First-principles data

CdO in Fm-3m, +2% biaxial strain in the (110) plane, other dimensions held by PET-MAD-S 1.6 (machine-learned potential) -> ΔE vs. the undeformed cell 10.22 meV per atom, average in-plane stress (tensile positive) 6.020 GPa
C11b Cr2Al, -1% uniaxial strain along [100] by r²SCAN+rVV10 -> volume 12.2 Å³/atom
Heusler Co2FeIn in Fm-3m by r2SCAN meta-GGA -> elastic-constant Debye temperature TD 401.0 K
Sc4ZrNi5 in No. 123, +4.5% shear strain between [001] and [100] by DFT (PBEsol) -> DOS within ~0.2 eV of EF 0.815 states/eV per atom, ΔE vs. the undeformed cell 5.012 meV per atom, τ 2.273 GPa
LaCuSb in No. 194, on the lattice of LaAuSb by DFT (PBEsol) -> DOS within ~0.4 eV of EF 0.190 states/eV per atom
Ba2NiO3F in No. 129 by DFT-LDA -> DOS within ~0.4 eV of EF 0.538 states/eV per atom, spin polarisation near the Fermi level -3.56 %, largest local spin magnetic moment μ_spin 0.528 μ_B
Pd3PtNi6 in Cm, Cm order with 36% unlike pairs by DFT (PBEsol) -> DOS within ~0.4 eV of EF 1.475 states/eV per atom, spin polarisation near the Fermi level -56.33 %, largest local spin magnetic moment μ_spin 0.797 μ_B, total energy minus that of the Pm configuration in which 54% of pairs are unlike -10.32 meV per atom
SnSc2Se2Te2 in No. 44 by GAM (remark: doubtful: it includes the strain energy of another functional's geometry) -> enthalpy of formation -0.60 eV per atom
BClBrI in P21/m by GW (G0W0@HSE06) -> calculated VBM–CBM gap 6.62 eV
Hg2Mg3S4Se in No. 160, +3% shear strain between [11-20] and [0001] by HSE06 hybrid DFT -> calculated VBM–CBM gap 1.51 eV
CaSn2 in No. 166 by SCAN -> DOS within ~0.2 eV of EF 0.182 states/eV per atom, Fermi-surface average of vF 4.751 10⁵ m/s
Zn2CdS3 in No. 36 by r2SCAN meta-GGA -> lowest zone-center optical phonon frequency (negative if imaginary) 56.90 1/cm